Computed values

## Ru substituting for Co at the coincidence interface of Si-terminated CoSi2(111) with two sheets of graphene, one solute atom per 1.10 nm², matched at 3:7 surface cells, rotated by 10.9°, graphene strained by 0.1% and 0.1%
r²SCAN+rVV10 results
remark: the same calculation in r2SCAN missed its lab check; an idealized interface, with no sites tried inside the graphene
Δ(2γ_int) per solute atom in the Rice-Wang model, solute on the CoSi₂ fracture surface (negative = embrittling): 0.00 eV
segregation-induced change in W_sep per unit area (solute staying on the CoSi₂ fracture surface): 0.00 J/m^2